First-principles data

r2SCAN run on TiGeSi(151) slab (Cmcm) finished: work function = 4.41 eV